{"compound": "Sr4PbTeSe4", "space_group": "I4/m", "method": "PBEsol", "static dielectric constant ε_0": 20.1}
{"compound": "Na2SrSnBr6", "space_group": "R3", "method": "PBEsol", "static dielectric constant ε_0": 9.7}
{"compound": "Sr₂AlO₃H", "space_group": "I4mm, tetragonal", "system": "at 6 GPa", "method": "r2SCAN", "static dielectric constant ε_0": 10.2}
{"compound": "Al3InN4", "space_group": "P-43m", "method": "PBEsol", "static dielectric constant ε_0": 9.5}
{"compound": "SrCaMgP₂", "space_group": "Cmc2₁, orthorhombic", "method": "PBEsol", "remark": "doubtful", "static dielectric constant ε_0": 16.3}
{"compound": "K₄Na₂Li₂TeSe₃", "space_group": "Fmm2, orthorhombic", "method": "PBEsol", "static dielectric constant ε_0": 10.3}
{"compound": "Lu₂TaNbO₈", "space_group": "I4̄, tetragonal", "method": "r2SCAN", "static dielectric constant ε_0": 21.1}
{"compound": "RhAl3S6", "space_group": "R-3", "system": "+1.6% uniaxial strain along [0001]", "method": "PBEsol", "remark": "doubtful", "static dielectric constant ε_0": 17.2}
{"compound": "LiBiTe2", "space_group": "R-3m", "method": "PBEsol", "remark": "doubtful", "static dielectric constant ε_0": 70.1}
{"compound": "SrMgZn₂F₈", "space_group": "Cmmm, orthorhombic", "system": "+2.4% (001) biaxial strain, out-of-plane dimension fixed", "method": "r2SCAN", "static dielectric constant ε_0": 10.6}
{"compound": "Mg₂Cd₂Zn₂Te₅S", "space_group": "C2, monoclinic", "method": "PBEsol", "remark": "doubtful", "static dielectric constant ε_0": 10.4}
{"compound": "CdMg₂Zn₂S₂Te₃", "space_group": "Cm, monoclinic", "method": "r2SCAN", "static dielectric constant ε_0": 9.2}
{"compound": "Al₃InS₆", "space_group": "Cm, monoclinic", "system": "(001) in-plane biaxial strain of +3%", "method": "PBEsol", "static dielectric constant ε_0": 7.1}
{"compound": "K₂Li₂SeTe", "space_group": "P4mm, tetragonal", "system": "uniaxially strained by -1.2% along [110]", "method": "PBEsol", "static dielectric constant ε_0": 8.6}
{"compound": "BaBiAsO₆", "space_group": "P312, trigonal", "method": "r2SCAN", "static dielectric constant ε_0": 11.6}
{"compound": "Sr₂OIBr", "space_group": "Ima2, orthorhombic", "system": "(100) in-plane biaxial strain of -1.5%", "method": "r2SCAN", "static dielectric constant ε_0": 10.5}